{"formula": "NbRh3 intermetallic", "sg": "#194", "xc": "TASK", "remark": "not checked against measurements", "product ρλ of resistivity and mean free path (constant mean free path, along a) [×10⁻¹⁶ Ω m²]": 9.52, "product ρλ of resistivity and mean free path (constant mean free path, along c) [×10⁻¹⁶ Ω m²]": 7.93, "product ρλ of resistivity and mean free path (constant mean free path, averaged over directions) [×10⁻¹⁶ Ω m²]": 8.92}
{"formula": "Al occupying Ru sites at the coincidence-lattice interface of RuAl(110) against N-terminated TiN(111)", "case": "antisite coverage of 1 per 1.64 nm², lattice matching 13:21 (surface cells), θ = 11.3°, ε(TiN) = 1.7%, -1.2%", "xc": "RPBE", "remark": "the same calculation in r2SCAN missed its lab check; an idealized interface, with no sites tried inside the TiN", "Rice-Wang change in the work of separation per antisite atom (negative if embrittling) (antisite atom on the TiN fracture surface) [eV]": 0.12}
{"formula": "gaseous Sn(OtBu)3", "case": "name: tris(tert-butoxo)tin", "xc": "ωB97X-D3(BJ)", "zero-point energy [eV]": 10.307}
{"formula": "dissociation of SiCl3N(C(CH3)(NCH3))(CH3)* into Me-amd* and SiCl3* on the Ni-terminated δ-Ni2Si(100) surface (axes b < a < c)", "case": "Me-amd: N,N'-dimethylacetamidinate", "xc": "RPBE//rev-vdW-DF2", "remark": "DFT didn't follow the whole path; further bonds break past the saddle", "energy of the transition state relative to the gas-phase reactant [eV]": 0.90}
{"formula": "Mo(CH3)_ads → Mo_ads + CH3_ads on molybdenum (110)", "xc": "rev-vdW-DF2", "Mo-C distance in the transition state (breaking bond) [Å]": 2.57, "magnitude of the transition state's imaginary frequency (rigid slab) [cm-1]": 53, "net Bader charge on the adsorbate in the transition state [e]": -0.38, "zero-point correction to the forward barrier [eV]": 0.00}
{"formula": "monolayer NbOCl2 (NbOI2 type)", "case": "in a form with the cell's two metals shifted opposite ways, on the polar form's lattice", "xc": "r²SCAN+rVV10", "remark": "not checked against measurements", "energy relative to the polar form [meV per 8-atom cell]": 9.00}
{"formula": "gas-phase reaction ZnMe(CH2Ph) → ZnMe + CH2Ph", "xc": "CCSD(T)//PBE0-D3(BJ)", "remark": "the same calculation in ωB97M-V missed its lab check", "bond dissociation enthalpy at 298 K [kJ/mol]": 269.8}
{"formula": "Te substitutional at the S site of freestanding single-layer 1T-ZrS2", "xc": "rev-vdW-DF2", "remark": "such values missed their lab check", "transition level above valence band (+2/0) [eV]": -0.13, "transition level below conduction band (+2/0) [eV]": 1.27, "transition level relative to the vacuum level (+2/0) [eV]": -6.73}
{"formula": "amorphous-phase InGaZnO4", "case": "O atom (of a hydroxyl; neighbours In at 2.09 Å (which has 5 O), Zn at 2.09 Å (4 O), In at 2.27 Å (6 O); H at 1.001 Å; 1.0 Å from the defect) at interstitial H (charge +1; as a hydroxyl; nearest metals In at 2.4 Å, In at 2.7 Å, Zn at 2.8 Å, Ga at 2.8 Å and In at 2.9 Å)", "xc": "r²SCAN ΔSCF", "remark": "a learned potential made the glass; without the cell's charged background, about 0.2 eV higher per unit of positive charge", "core-level O 1s binding-energy shift (relative to its element's mean in the defect-free film) [eV]": 1.44}
{"formula": "gas-phase dissociation Sn(OMe)4⁻ → Sn(OMe)3⁻ + OCH3", "xc": "ωB97M-V//ωB97X-D3(BJ)", "remark": "not checked against measurements", "dissociation energy at 0 K [eV]": 1.08}
{"formula": "interstitial H in amorphous In-Ga oxide (In:Ga = 1:5)", "case": "charge -1, as a hydroxyl whose O is bonded to Ga at 1.94 Å, Ga at 2.16 Å, with the next O 1.73 Å from H", "xc": "r2SCAN meta-GGA", "remark": "a learned potential made the glass; this method's wavenumbers just missed their lab check", "harmonic O-H stretch wavenumber [cm-1]": 3429, "O-H bond length [Å]": 0.978, "Bader charge of H [e]": 0.61}
{"formula": "hydroxylated monoclinic HfO2(-111) surface (2.3 terminal OH/nm², 2.3 bridging OH/nm²)", "case": "C atom (bonded to H and 2 C; one of 3 alike) of intact adsorbed pyridine, surface concentration Γ = 0.76 nm⁻²", "xc": "HSE06 ΔSCF on r²SCAN+rVV10 geometries", "remark": "not checked against measurements", "core-level C 1s binding-energy shift (relative to C bonded to H and 2 C in gaseous pyridine, 1.39 and 1.39 Å from its heavy neighbours) [eV]": 0.11}
{"formula": "amorphous gallium zinc oxide (Ga:Zn = 2:1 in atomic ratio) with interstitial hydrogen", "case": "averaged over O sites with 3 Ga + 1 Zn neighbours", "xc": "r2SCAN meta-GGA", "remark": "a learned potential made the glass; not checked against measurements", "energy relative to the average O site (charge +1) [eV]": 0.26}
{"formula": "atomic Cl adsorbed on Ge(100)-(2×1), with one OH and one H on each dimer, and every OH on the same side of the row", "case": "coverage 0.78 per nm²", "xc": "HSE06-D3//r²SCAN+rVV10", "remark": "not checked against measurements; the program warned about an electronic state; a self-trapped state could be lower; the gap nearly closes, so it's sensitive to the cell and method", "adsorption energy (negative if bound) [eV]": -1.79, "adsorption energy (against half a free Cl2 molecule) [eV]": -0.48}
{"formula": "SiH3CH3* → SiH2CH3* + H* on Si-terminated HfSi(210) (b < c < a)", "xc": "r²SCAN+rVV10//rev-vdW-DF2", "remark": "the same calculation in rev-vdW-DF2 missed its lab check", "activation barrier from the adsorbed reactant [eV]": 0.21, "energy of the transition state relative to the gas-phase reactant [eV]": -1.14}
{"formula": "Ru(CH2C(CH)CH2)* → Ru* + CH2C(CH)CH2* on Ru(10-15)", "xc": "r²SCAN+rVV10//rev-vdW-DF2", "remark": "this method puts whole depositions too far uphill", "reaction energy (each species adsorbed separately) [eV]": -0.20}
{"formula": "two-atom system of uncharged Se and Ag in free space", "case": "lowest electronic state found, relative to the separated-atom limit", "xc": "scalar-relativistic ωB97M-V", "remark": "not checked against measurements", "interaction energy (2.2 Å apart) [eV]": -1.919}
{"formula": "silicon (Si)", "case": "Se_Si–V_Si, charge +1, spin 1/2, about Cs symmetry, nucleus: Si with 4 Si at 2.35 to 2.36 Å, 5.92 Å from the atom with the most spin, mean of 2 alike", "xc": "DD-PBE0 on HSE06 geometries", "net spin on the atom (in its Voronoi cell) [electrons]": 0.016}
{"formula": "amorphous Si44O66 (SiOₓ, x = 1.5)", "case": "reaction Si-Si + HF → Si-F + H-Si of one molecule with one Si-Si bond, one 2.33 Å bond screened for low saddle-point energy, nearest neighbours 2 O plus 2 Si for the attacked Si and 2 O plus 2 Si for the leaving Si, whose remaining bonds lie 101°, 111° and 122° from this one", "xc": "r²SCAN on r²SCAN+rVV10 geometries", "remark": "not checked against measurements; the glass is a bond-switching model", "energy of the molecule beside the bond before it reacts (relative to the free gas and the empty glass) [eV]": -0.30}
{"formula": "amorphous SiO2 with 4.1 OH per nm²", "case": "isopropanol adsorbed, 1.45 nm² cell", "xc": "ωB97M-V//r²SCAN+rVV10", "remark": "not checked against measurements; one patch of a glass that a learned potential made; the slab has a lower form", "molecular adsorption energy (negative if bound) [eV]": -1.06}
{"formula": "EtI adsorbed on amorphous Al2O3 with 7.2 OH per nm²", "case": "adsorbed without dissociation, 0.90/nm²", "xc": "ωB97M-V//r²SCAN+rVV10", "remark": "not checked against measurements; one small patch, and a learned potential made the glass; the surface is metastable, as it has a lower form", "adsorption energy (negative if bound) [eV]": -0.70}
{"formula": "Ti(N(CH3)2)2(NH3)Cp adsorbed on N/Ti-terminated TiN(100)", "xc": "rev-vdW-DF2", "remark": "this method missed its lab check", "formation energy (against Ti(s), CH4(g), NH3(g) and H2(g)) [eV]": 5.96}
{"formula": "wurtzite BeO", "sg": "P63mc", "case": "Si on Be's site", "xc": "HSE06 hybrid DFT", "remark": "not converged with the cell's size; the host's gap may be too narrow", "transition level above valence band (-2/-4) [eV]": 8.42, "transition level below conduction band (-2/-4) [eV]": 1.15}
{"formula": "HF2⁻-mediated Si–Si scission of SiH3-SiH3 (a cluster representing silicon) in aqueous medium", "case": "3 additional explicit water molecules, 1 M etchant, associative mechanism", "xc": "LC-ωPBE-D3(BJ)/SMD//B3LYP-D4", "remark": "this method missed its lab check", "Gibbs energy of the reactant complex relative to the separated reactants (25 °C) [kJ/mol]": 27.6, "Gibbs energy of the first transition state relative to the separated reactants (Si-F forms and 2 H transfers, 25 °C) [kJ/mol]": 72.2, "Gibbs energy of the first intermediate relative to the separated reactants (adduct, 25 °C) [kJ/mol]": 68.2, "Gibbs energy of the second intermediate relative to the separated reactants (with the bond broken and a new group on the center, 25 °C) [kJ/mol]": 113.1, "Gibbs energy of the third intermediate relative to the separated reactants (with the bond broken and a new group on the center, 25 °C) [kJ/mol]": 109.5, "Gibbs energy of the product complex relative to the separated reactants (25 °C) [kJ/mol]": -63.1}
{"formula": "fluorite-type lanthanum dihydride", "sg": "#225", "case": "after r2SCAN structural relaxation", "xc": "r²SCAN + spin-orbit coupling + Boltzmann transport with a constant relaxation time", "remark": "the same calculation in r2SCAN missed its lab check on Hall coefficients for a constant mean free path", "ordinary weak-field Hall coefficient at 295 K (negative if electron-like) [×10⁻¹⁰ m³/C]": -0.909}
{"formula": "hydroxylated m-ZrO2(-111) with 4.5 × 10¹⁴ bridging OH/cm²", "case": "butylphosphonic acid adsorbed, 1.33 nm² supercell", "xc": "transition-state theory on rev-vdW-DF2//r²SCAN+rVV10", "remark": "not checked against measurements; includes a rearrangement of the surface", "Arrhenius activation energy of molecular desorption (250 °C) [eV]": 2.21, "log10 of the rate constant of molecular desorption in s⁻¹ (150 °C)": -5.9, "log10 of the rate constant of molecular desorption in s⁻¹ (250 °C)": -0.9, "log10 of the rate constant of molecular desorption in s⁻¹ (350 °C)": 2.5, "log10 of the rate constant of molecular desorption in s⁻¹ (450 °C)": 5.0}
{"formula": "alpha-tellurium dioxide", "sg": "#92", "case": "Cu_i defect", "xc": "r²SCAN with HSE06 band edges", "remark": "a lower state may be missing; a charge may not be stable; the carriers may be the host's own", "highest stable charge [e]": 3}
{"formula": "the reaction SiH2CH3* → CH3* + SiH2* on Si-terminated IrSi(011) (axes b < a < c)", "xc": "optB88-vdW//rev-vdW-DF2", "remark": "not checked against measurements", "reaction energy (each species adsorbed separately) [eV]": -0.27}
{"formula": "zinc blende AlN with Hf on 6.25% of the cation sites and compensating vacancies on 2.08% of the cation sites", "case": "stress-free, one quasi-random Al44Hf3N48 cell", "xc": "DFT (PBEsol)", "remark": "not checked against measurements", "lattice constant a [Å]": 4.414}
{"formula": "Cs adatom on substrate-free graphene with a nanopore of four missing atoms (one C and its three nearest neighbours)", "xc": "r²SCAN+rVV10", "remark": "not checked against measurements", "barrier to pass through the sheet from where it lands [eV]": 6.59}
{"formula": "reaction Rh(CO)* → Rh* + CO* on Rh(111) precovered with 9.9 AlCl per nm²", "case": "surface cell area 1.01 nm²", "xc": "harmonic transition-state theory on optB88-vdW//rev-vdW-DF2", "remark": "the same calculation in rev-vdW-DF2 missed its lab check on clean surfaces' barriers; the surface itself rearranges; the layer rearranges into a higher form than its reference, and a lower one may exist", "log10 of the forward rate constant in s⁻¹ (200 °C)": 0.1, "log10 of the forward rate constant in s⁻¹ (300 °C)": 2.7, "log10 of the forward rate constant in s⁻¹ (400 °C)": 4.4}
{"formula": "gaseous Ru(CO)3(PH3)⁻", "case": "doublet, anion of: tricarbonyl(phosphine)ruthenium", "xc": "ωB97X-D3(BJ)", "largest C-Ru-P angle [degrees]": 115}